Simulation summary

Within GGA-PBEsol, VPtSi [#216] is found to have a net magnetic moment μ of 0.33 μ_B/atom.

Within r²SCAN, the (0001) face of C40 VSi2 (d_slab = 6.4 Å) is found to have a net magnetic moment μ of 0.37 μ_B/atom.